Calculated properties

Q: What does transition-state theory on rev-vdW-DF2//r2SCAN+rVV10 (no better than guessing on published processes) give for the initial uptake of W(CO)6 after the inhibitor (dimethylamino)trimethylsilane (100 Pa; a layer with a one-molecule gap in each cell wherever it stays) on clean TiN(100) versus amorphous SiO$_2$ with a surface OH density of 4.1 per nm² (10 Pa precursor partial pressure) (remark: this method missed its lab check on sticking probabilities; first steps on ideal surfaces, not a film's selectivity; one patch of a glass that a learned potential made; the limits are for a further step that takes 1 s or no time; the slab has a lower form; this approach missed its lab check on selectivity; uptake on SiO2 is rough)?
A: The lower end of the estimated range of log10 of the TiN(100) versus SiO$_2$ uptake-rate ratio at 150 °C is 14.1, the lower end of the estimated range of log10 of the TiN(100) versus SiO$_2$ uptake-rate ratio at 250 °C is 8.7, the upper end of the estimated range of log10 of the TiN(100)-to-SiO$_2$ uptake rate ratio at 150 °C is 19.8 and the upper end of the estimated range of log10 of the TiN(100)-to-SiO$_2$ uptake rate ratio at 250 °C is 16.5.